Computed values

AuInO2 (space group R-3m) | HSE06 | calculated Eg: 1.08 eV
SnTaS2 (space group P63/mmc) | PBEsol | volumetric mass density: 7.40 g cm⁻³ | energy relative to the most stable decomposition products: -19 meV/atom | DOS at the Fermi level: 0.23 per eV per atom [observed: density 7.31 g/cm³ (density from cell, neutron powder diffraction)]
CuTaWSe4 (space group Pmn2_1) | r²SCAN | net spin moment: 0.00 μ_B/atom
PrMo2Si2C (space group P4/mmm), (001) slab, differently terminated | r²SCAN | E_surf: 1.60 J m⁻²
silicon disulfide (space group Pna2_1) | HSE06 | net spin moment: 0.00 μ_B/atom
AgWO3 (space group Pm-3m) | r²SCAN | cell volume per atom: 11.8 Å3/atom
CuB2O4 (space group I-42d) | r²SCAN | mean linear thermal expansion coefficient at 300 K within the full quasi-harmonic approximation (r2SCAN): 3.5 10⁻⁶/K | fraction of the positive contribution to thermal expansion canceled by modes with negative Grüneisen parameters at 300 K (r2SCAN): 4 % | thermoelastic relaxation strength ΔTE (r²SCAN, T = 300 K): 2.41 parts per thousand
La3Ti2Ge4N11 (space group Pc) | TASK | excess of the minimum direct energy gap over Eg (DFT, TASK functional): 0.10 eV
AlMoO4 (space group Cmmm) | Boltzmann equation in r2SCAN+U (remark: without scattering by spins) | ratio of the largest to the smallest principal lattice thermal conductivity at 300 K in r2SCAN with a Hubbard U correction: 1.3 | lattice thermal conductivity κl along the lowest-conductivity direction, calculated with r²SCAN+U at 300 K: 18.24 W/m-K | Tr(κph)/3 at 300 K from the phonon Boltzmann equation at the r2SCAN+U level: 21.81 W/m-K
Ca2FeOsO6 (space group P2_1/c) | r2SCANh | calculated smallest direct band-gap energy Eg,dir: 2.24 eV | calculated electronic band gap Eg with SOC included: 1.92 eV | volumetric mass density: 6.16 g cm⁻³ | energy relative to the most stable decomposition products: 28 meV/atom
ZnNi2SeO6 (space group R-3), temperature: 300 | Boltzmann equation in r2SCAN+U (remark: without scattering by spins) | Tr(κph)/3 at 300 K from the phonon Boltzmann equation at the r2SCAN+U level: 5.98 W/m-K | lattice thermal conductivity κl along the lowest-conductivity direction, calculated with r²SCAN+U at 300 K: 2.51 W/m-K | ratio of the largest to the smallest principal lattice thermal conductivity at 300 K in r2SCAN with a Hubbard U correction: 3.1
HgTe2 (space group Pa-3) | r2SCAN+rVV10 | cell volume per atom: 31.7 Å3/atom
BaSrLa2Sc2HfRu2As2O8 (space group I4mm), (001) slab | r²SCAN | E_surf: 0.98 J m⁻²
CaSn4Te5 (space group Cmmm) | HSE06 | calculated Eg: 0.50 eV
MgGe4Se2 (space group R-3m), wavelength: 850, thickness: 1500, diameter: 30, bias: 3, gap: HSE06, bands: hse06 | a photodiode's simulation (drift-diffusion, with HSE06's gap and carriers and r2SCAN's spectrum) | bandwidth (BW) as a photodiode: 28.08 GHz | QE (λ = 850 nm): 100 % | bandwidth-efficiency product: 28.07 GHz | J_sat: 2490.0 A/cm²
CaNd2Te8Se2 (space group P-4m2) | r²SCAN | plasma frequency ωp along a: 8.62 eV | plasma frequency along the b axis: 8.62 eV | Drude plasma frequency for E ∥ c: 0.24 eV | in-plane ⟨ωp⟩ (r2SCAN): 8.62 eV
ScBr2F (space group Immm) | vdW-DF-cx | formation enthalpy: -2.50 eV/atom
Y2ZrO5 (space group Cmcm) | r²SCAN | net spin moment: 0.00 μ_B/atom
BaIn4Te7 (space group Pmn2_1) | r2SCAN+rVV10 | G-modulus: 5 GPa | Young's modulus of elasticity: 14 GPa
WSi2 (space group Fddd), temperature: 300 | Boltzmann equation in PET-MAD, on a structure that the potential relaxed and DFT didn't (remark: without scattering by electrons; metallic, and in good metals electrons carry most of the heat; the lattice part leaves out scattering by electrons, so may be too high) | direction-averaged lattice thermal conductivity at 300 K from the phonon BTE with a machine-learning interatomic potential: 16.44 W/m-K | Tr(κL)/3 of the isotope-pure crystal at 300 K from the phonon Boltzmann equation with an ML interatomic potential: 16.88 W/m-K [observed: WSi2 (tetragonal, I4/mmm): thermal conductivity 45 W/(m K)]
ZrSn2O6 (space group Cmmm), (110) slab | r²SCAN | E_surf: 1.47 J m⁻²
Cd2B9N9 (space group P-1), (001) surface | r²SCAN | WF: 3.71 eV
Hg3IrO6 (space group R-3) | r²SCAN | G-modulus: 18 GPa | Young's modulus of elasticity: 50 GPa
sodium iron phosphate (space group P2_1/c) | r2SCAN+U (remark: without LO-TO splitting) | top zone-centre optical mode: 1137 cm^-1
ordered CdSe0.5S0.5 (space group Pna2_1) | HSE06 | calculated smallest direct band-gap energy Eg,dir: 1.85 eV | calculated electronic band gap Eg with SOC included: 1.77 eV
Nb2BC (space group Cmcm) | r²SCAN | G-modulus: 171 GPa | Young's modulus of elasticity: 424 GPa
CuAs2 (space group P21/c), temperature: 600, bands: hse06, carriers: electrons, doping: 19 | r2SCAN's bands fitted to HSE06's (with spin-orbit coupling) | Eg of the adopted band structure in HSE06 with spin-orbit interaction: 1.14 eV
magnesium germanium arsenide (space group P-4m2) | r²SCAN | volumetric mass density: 4.16 g cm⁻³ | energy relative to the most stable decomposition products: 71 meV/atom | E_coh: 3.12 eV/atom
CsCo2S2 (space group I4/mmm) | r²SCAN | cell volume per atom: 20.8 Å3/atom
KTaSi2O7 (space group P4bm), gap: own, wavelength: 589, thickness: 500 | r2SCAN with independent particles and r2SCAN's gap | polarization anisotropy of the absorption onset: 0.31 eV | abs. coeff. (589 nm): 0.00 per μm | theoretical maximum solar cell efficiency for a film 500 nm thick: 0.0 % | ion-clamped dielectric constant within the independent-particle approximation (IPA): 3.08 | Vd: 29.8
Cs8Rb9O4 (space group P-3), (10-13) slab | r2SCAN+rVV10 (remark: perhaps lowered by a distortion) | E_surf: 0.14 J m⁻²
CsBiUO6 (space group Imma), (100) slab | r²SCAN (remark: may be polar) | E_surf: 0.52 J m⁻²